First-principles data

Task: estimate the PBE result for orthorhombic NaLiTa2O6 in Amm2.
Answer: conduction-band effective mass 0.49 mₑ